Sn2NiPtZr2 in R3m (under uniaxial strain of -1.5% in the [1-100] direction) was studied in r²SCAN, where its theoretical E_gap equals 0.68 eV.
SnRbCsI6 in P4/nmm was studied in MACE-MPA-0 (machine-learned potential) (remark: doubtful), where its energy relative to the F-43m ordering equals -0.165 meV per atom.
C in Fmmm (under uniaxial strain of +2% in the [100] direction) was studied in GFN1-xTB (tight binding), where its energy relative to the unstrained structure equals 10.98 meV per atom and its longitudinal stress in uniaxial tension (+) or compression (−) equals 20.34 GPa.
Within PBEsol, tetragonal ZrO2 (under biaxial strain of +2.4% in the (001) plane) is found to have a frequency of the lowest Γ-point optical mode (negative values denote imaginary frequencies) of 39.73 cm^-1.
Within PBE, NbTa2K3O9 in P4/mmm (shear strain of +6.75% between the [100] and [001] directions) is found to have a theoretical Eg^dir of 1.939 eV.
Within PET-OMAD-S (machine-learned potential), ordered OsSe1.5Te0.5 in P3m1 (remark: doubtful: it includes the strain energy of another functional's geometry) is found to have an enthalpy of formation of 0.20 eV atom⁻¹.
PbMnCa in P4/nmm (in the CaMnSn lattice) was studied in PBEsol, where its magnetization M equals 1.26 Bohr magnetons per atom.
TaTiGe2Si2 in F222 (under biaxial strain of -1.6% in the (001) plane) was studied in LDA, where its unit cell dimension a equals 4.754 Å, its unit cell dimension b equals 8.210 Å, its c-axis lattice parameter equals 8.737 Å, its ρ equals 8.381 g/cm³, its average nearest-neighbor distance ⟨dNN⟩ equals 2.567 Å and its shortest Ta–neighbor distance in the first coordination shell equals 2.597 Å.
Within GW (G₀W₀@PBE), YLaO3 in P3m1 is found to have a theoretical Eg^dir of 6.120 eV.
Within EAM (force field), Ti3CuAl2 in P2/m (remark: without LO-TO splitting) is found to have a highest-frequency Γ mode without LO–TO splitting of 314 cm^-1.
Within PET-OMat-S (machine-learned potential), alpha-Si3N4 in P31c (+1% biaxial strain in the (0001) plane, other dimensions held) is found to have an energy relative to the unstrained structure of 3.294 meV per atom and an average in-plane stress (tensile positive) of 5.003 GPa.
Within PBEsol, CuRhCo6Ta4 in Cm (under an applied pressure of 3 GPa) is found to have a distance from Ta to its farthest first-shell neighbor of 2.946 Å and a ΔV/V0 of -1.107 %.
Ni3PdSi4 in Pm was studied in GFN1-xTB (tight binding) (remark: doubtful: it relaxed to a cell whose proportions differ from the given one's by over 8%), where its B0 equals 102 GPa.
Within LDA, ScInAlN3 in P3m1 (on the lattice of ScGaAlN3) is found to have a theoretical Eg^dir of 2.236 eV.
PbSiN2 in R3m was studied in PBE+D3(BJ), where its theoretical E_gap equals 1.11 eV.
Within PBE, Ba2SI2 in Ibam is found to have a distance from Ba to its farthest first-shell neighbor of 2.992 Å.